First-principles data

rutile TiO2 ((101) film strained 50% of the way to the lattice of WO2, space group P1, the ideal rutile cell's axes, single domain at 0 K and fixed strain) was studied in DFT (PBEsol) (remark: the same calculation in r2SCAN+rVV10 missed its lab check; undoped rutile TiO2 comes out much too soft), where its smallest eigenvalue of the static dielectric tensor equals 116, its intermediate principal component of the diagonalized static dielectric tensor equals 152 and its maximum static dielectric eigenvalue ε_max equals 402. Within DFT-LDA, MgO:Be (rock salt, 4 Be_Mg in 16 f.u.) (lowest arrangement found, stress-free, space group Pmn21, pseudocubic axes a ≤ b ≤ c, single domain at 0 K and fixed strain) (remark: the same calculation in r2SCAN+rVV10 missed its lab check; r2SCAN+rVV10 misses the rise in permittivity seen in real (Be,Mg)O films) is found to have a smallest eigenvalue of the static dielectric tensor of 8.04, an intermediate principal component of the diagonalized static dielectric tensor of 8.62 and a maximum static dielectric eigenvalue ε_max of 8.96. Within DFT (PBEsol), rutile TiO2 with 2 Er for Ti and 1 O vacancy in 12 formula units (lowest arrangement found, stress-free, space group Pm, the ideal rutile cell's axes a ≤ b, single domain at 0 K and fixed strain) (remark: the same calculation in r2SCAN+rVV10 missed its lab check; the rutile cell can't hold a distortion that may lower it; a very soft mode makes the permittivity uncertain along one axis; functionals disagree on whether it's polar; the cell is polar, so this may be a frozen ferroelectric's response; its symmetry isn't settled; undoped rutile TiO2 comes out much too soft) is found to have a smallest eigenvalue of the static dielectric tensor of 23.1, an intermediate principal component of the diagonalized static dielectric tensor of 50.5 and a maximum static dielectric eigenvalue ε_max of 131. Within r2SCAN+rVV10 with PBEsol's Born charges and ε∞, Ba-doped rutile TiO2 with 1 Ba replacing Ti and 1 O vacancy per 12 formula units (most stable of the configurations considered, sp. gr. P1, a ≤ b (ideal rutile axes), single domain at 0 K, cell fixed at its stress-free shape and volume) (remark: this method missed its lab check; the rutile cell is probably only metastable; the rutile cell is partly reconstructed; the rutile cell can't hold a distortion that may lower it; the cell is polar, so this may be a frozen ferroelectric's response; undoped rutile TiO2 comes out much too soft) is found to have a smallest eigenvalue of the static dielectric tensor of 52.1, an intermediate principal component of the diagonalized static dielectric tensor of 59.7 and a maximum static dielectric eigenvalue ε_max of 110. rutile TiO2 with 1 Mg for Ti and 1 O vacancy in 8 formula units (lowest arrangement found, (101) film clamped to the lattice of MoO2, space group P1, the ideal rutile cell's axes, single domain at 0 K and fixed strain) was studied in DFT-LDA (remark: the same calculation in r2SCAN+rVV10 missed its lab check; for one orientation of the dopants; the cell is polar, so this may be a frozen ferroelectric's response; undoped rutile TiO2 comes out much too soft), where its smallest eigenvalue of the static dielectric tensor equals 68.7, its intermediate principal component of the diagonalized static dielectric tensor equals 82.3 and its maximum static dielectric eigenvalue ε_max equals 165. Within DFT-LDA, perovskite SrHfO3 with 1 Sr replaced by Mg in a supercell of 8 formula units (stress-free, space group Pm, pseudocubic axes a ≤ b ≤ c, single domain at 0 K and fixed strain) (remark: the same calculation in r2SCAN+rVV10 missed its lab check) is found to have a smallest eigenvalue of the static dielectric tensor of 22.9, an intermediate principal component of the diagonalized static dielectric tensor of 25.8 and a maximum static dielectric eigenvalue ε_max of 27.8. Within DFT (PBEsol), (Ga, Ta) co-doped rutile TiO2 with 1 Ga and 1 Ta on Ti sites in 8 formula units (minimum-energy arrangement among those tried, cell and ions relaxed to zero stress, Cm, a ≤ b along the undistorted rutile axes, single-domain state, fixed cell, 0 K) (remark: the same calculation in r2SCAN+rVV10 missed its lab check; the cell is polar, so this may be a frozen ferroelectric's response; undoped rutile TiO2 comes out much too soft) is found to have a smallest eigenvalue of the static dielectric tensor of 114, an intermediate principal component of the diagonalized static dielectric tensor of 169 and a maximum static dielectric eigenvalue ε_max of 181. Within DFT-LDA, anatase TiO2 with 2 In for Ti and 2 interstitial Li in 8 formula units (lowest arrangement found, stress-free, space group P1, the ideal anatase cell's axes a ≤ b, single domain at 0 K and fixed strain) (remark: the same calculation in r2SCAN+rVV10 missed its lab check) is found to have a smallest eigenvalue of the static dielectric tensor of 17.7, an intermediate principal component of the diagonalized static dielectric tensor of 30.8 and a maximum static dielectric eigenvalue ε_max of 34.8. Within DFT (PBEsol), rutile TiO2 with 1 Hf for Ti in 8 formula units ((101) film clamped to the lattice of SnO2, space group P1, the ideal rutile cell's axes, single domain at 0 K and fixed strain) (remark: the same calculation in r2SCAN+rVV10 missed its lab check; for one orientation of the dopants; the cell is polar, so this may be a frozen ferroelectric's response; undoped rutile TiO2 comes out much too soft) is found to have a smallest eigenvalue of the static dielectric tensor of 54.6, an intermediate principal component of the diagonalized static dielectric tensor of 79.2 and a maximum static dielectric eigenvalue ε_max of 165. Within r2SCAN+rVV10 with PBEsol's Born charges and ε∞, perovskite-type SrTiO3 co-doped on the Ti sublattice with 1 Sc and 1 Ta per 8 formula units (lowest-energy configuration found, zero stress, space group P1, pseudocubic axes a ≤ b ≤ c, single-domain response at 0 K and constant strain) (remark: this method missed its lab check; a very soft mode makes the permittivity uncertain along one axis; functionals give different space groups; the cell is polar, so this may be a frozen ferroelectric's response; omits the quantum motion that keeps real SrTiO3 non-polar) is found to have a smallest eigenvalue of the static dielectric tensor of 71.0, an intermediate principal component of the diagonalized static dielectric tensor of 183 and a maximum static dielectric eigenvalue ε_max of 249. Within DFT-LDA, the 8-formula-unit anatase TiO2 cell containing 1 substitutional B_Ti and 1 interstitial H_i (most stable configuration found, cell and ions fully relaxed, P1 symmetry, ideal anatase axes (a ≤ b), single-domain response at fixed strain, T = 0 K) (remark: the same calculation in r2SCAN+rVV10 missed its lab check; the cell is polar, so this may be a frozen ferroelectric's response) is found to have a smallest eigenvalue of the static dielectric tensor of 20.2, an intermediate principal component of the diagonalized static dielectric tensor of 40.2 and a maximum static dielectric eigenvalue ε_max of 46.3. Within r2SCAN+rVV10 with PBEsol's Born charges and ε∞, the Ruddlesden-Popper form of Ba4Zr3O10 (stress-free, space group I4/mmm, the ideal Ruddlesden-Popper cell's axes a ≤ b, single domain at 0 K and fixed strain) is found to have a smallest eigenvalue of the static dielectric tensor of 27.5, an intermediate principal component of the diagonalized static dielectric tensor of 44.6 and a maximum static dielectric eigenvalue ε_max of 44.8. a periodic stack of TiO2 and SiO2 (001) layers sharing one rutile lattice (3 and 1 cation planes in turn, stress-free, space group Amm2, the ideal rutile cell's axes a ≤ b, single domain at 0 K and fixed strain) was studied in DFT (PBEsol) (remark: the same calculation in r2SCAN+rVV10 missed its lab check; the cell is polar, so this may be a frozen ferroelectric's response; undoped rutile TiO2 comes out much too soft), where its smallest eigenvalue of the static dielectric tensor equals 37.2, its intermediate principal component of the diagonalized static dielectric tensor equals 44.8 and its maximum static dielectric eigenvalue ε_max equals 101. Within r2SCAN+rVV10 with PBEsol's Born charges and ε∞, rutile TiO2 ((110) film at +3% biaxial strain, space group Ima2, the ideal rutile cell's axes a ≤ b, single domain at 0 K and fixed strain) (remark: this method missed its lab check; the cell is polar, so this may be a frozen ferroelectric's response; undoped rutile TiO2 comes out much too soft) is found to have a smallest eigenvalue of the static dielectric tensor of 103, an intermediate principal component of the diagonalized static dielectric tensor of 134 and a maximum static dielectric eigenvalue ε_max of 313. a coherent, periodic (111) multilayer of perovskite-phase SrTiO3 and BaTiO3 (2 and 2 cation planes in turn, stress-free, space group Cm, pseudocubic axes a ≤ b ≤ c, single domain at 0 K and fixed strain) was studied in r2SCAN+rVV10 with PBEsol's Born charges and ε∞ (remark: this method missed its lab check; the cell is polar, so this may be a frozen ferroelectric's response; omits the quantum motion that keeps real SrTiO3 non-polar), where its smallest eigenvalue of the static dielectric tensor equals 59.0, its intermediate principal component of the diagonalized static dielectric tensor equals 117 and its maximum static dielectric eigenvalue ε_max equals 144. perovskite CaTiO3 with 1 Y for Ca and 1 Al for Ti in 8 formula units (one quasi-random cell, stress-free, space group P1, pseudocubic axes a ≤ b ≤ c, single domain at 0 K and fixed strain) was studied in DFT (PBEsol) (remark: the same calculation in r2SCAN+rVV10 missed its lab check; the cell is polar, so this may be a frozen ferroelectric's response; r2SCAN+rVV10 overestimates undoped CaTiO3's permittivity), where its smallest eigenvalue of the static dielectric tensor equals 103, its intermediate principal component of the diagonalized static dielectric tensor equals 126 and its maximum static dielectric eigenvalue ε_max equals 175. a periodic stack of TiO2 and HfO2 (001) layers sharing one rutile lattice (layers alternately 5 and 1 cation planes thick, stress-free, space group C2/m, a ≤ b in the ideal rutile setting, mechanically clamped single-domain response at 0 K) was studied in DFT-LDA (remark: the same calculation in r2SCAN+rVV10 missed its lab check; the rutile cell can't hold a distortion that may lower it; undoped rutile TiO2 comes out much too soft), where its smallest eigenvalue of the static dielectric tensor equals 130, its intermediate principal component of the diagonalized static dielectric tensor equals 336 and its maximum static dielectric eigenvalue ε_max equals 496. anatase TiO2 with 5 Zr for Ti in 8 formula units (one quasi-random cell, stress-free, space group P2, the ideal anatase cell's axes a ≤ b, single domain at 0 K and fixed strain) was studied in r2SCAN+rVV10 with PBEsol's Born charges and ε∞ (remark: this method missed its lab check), where its smallest eigenvalue of the static dielectric tensor equals 18.4, its intermediate principal component of the diagonalized static dielectric tensor equals 26.7 and its maximum static dielectric eigenvalue ε_max equals 28.0. perovskite SrTiO3 with 1 Ti replaced by Hf in a supercell of 4 formula units (coherent (001) film on SrRuO3, SG P1, axes apc ≤ bpc, monodomain, 0 K, const. strain) was studied in DFT (PBEsol) (remark: the same calculation in r2SCAN+rVV10 missed its lab check; functionals give different space groups; for one orientation of the dopants; the cell is polar, so this may be a frozen ferroelectric's response; omits the quantum motion that keeps real SrTiO3 non-polar), where its smallest eigenvalue of the static dielectric tensor equals 43.6, its intermediate principal component of the diagonalized static dielectric tensor equals 570 and its maximum static dielectric eigenvalue ε_max equals 630. Within DFT-LDA, MgO:Sr (rock salt, 8 Sr_Mg in 16 f.u.) (single SQS realization, relaxed to zero stress then held at constant strain, P1 symmetry, a ≤ b ≤ c in the pseudocubic frame, monodomain state at 0 K) (remark: the same calculation in r2SCAN+rVV10 missed its lab check; r2SCAN+rVV10 misses the rise in permittivity seen in real (Be,Mg)O films) is found to have a smallest eigenvalue of the static dielectric tensor of 12.6, an intermediate principal component of the diagonalized static dielectric tensor of 14.4 and a maximum static dielectric eigenvalue ε_max of 15.5. perovskite-type SrTiO3 co-doped on the Ti sublattice with 1 Ga and 1 Nb per 8 formula units (lowest-energy configuration found, zero stress, space group P1, pseudocubic axes a ≤ b ≤ c, single-domain response at 0 K and constant strain) was studied in DFT-LDA (remark: the same calculation in r2SCAN+rVV10 missed its lab check; functionals disagree over twofold along one direction; the cell is polar, so this may be a frozen ferroelectric's response; omits the quantum motion that keeps real SrTiO3 non-polar), where its smallest eigenvalue of the static dielectric tensor equals 136, its intermediate principal component of the diagonalized static dielectric tensor equals 155 and its maximum static dielectric eigenvalue ε_max equals 300. (Ta, N) co-doped rutile TiO2 with 1 Ta replacing Ti and 1 N replacing O in 16 formula units (minimum-energy arrangement among those tried, cell and ions relaxed to zero stress, Cm, a ≤ b along the undistorted rutile axes, single-domain state, fixed cell, 0 K) was studied in DFT (PBEsol) (remark: the same calculation in r2SCAN+rVV10 missed its lab check; a very soft mode makes the permittivity uncertain along one axis; functionals disagree over twofold along one direction; functionals disagree on how polar it is; the cell is polar, so this may be a frozen ferroelectric's response; undoped rutile TiO2 comes out much too soft), where its smallest eigenvalue of the static dielectric tensor equals 144, its intermediate principal component of the diagonalized static dielectric tensor equals 373 and its maximum static dielectric eigenvalue ε_max equals 830. rutile TiO2 with 1 Al for Ti and 1 interstitial Li in 8 formula units (lowest arrangement found, stress-free, space group P1, the ideal rutile cell's axes a ≤ b, single domain at 0 K and fixed strain) was studied in r2SCAN+rVV10 with PBEsol's Born charges and ε∞ (remark: this method missed its lab check; the cell is polar, so this may be a frozen ferroelectric's response; undoped rutile TiO2 comes out much too soft), where its smallest eigenvalue of the static dielectric tensor equals 54.1, its intermediate principal component of the diagonalized static dielectric tensor equals 70.8 and its maximum static dielectric eigenvalue ε_max equals 101. Within r2SCAN+rVV10 with PBEsol's Born charges and ε∞, Al-doped rutile TiO2 with 2 Al replacing Ti and 1 O vacancy per 8 formula units (IrO2-clamped (101) epitaxial film, most stable arrangement identified, space group P1, ideal rutile axis convention, fixed-strain monodomain values at 0 K) (remark: this method missed its lab check; undoped rutile TiO2 comes out much too soft) is found to have a smallest eigenvalue of the static dielectric tensor of 28.2, an intermediate principal component of the diagonalized static dielectric tensor of 31.2 and a maximum static dielectric eigenvalue ε_max of 70.4.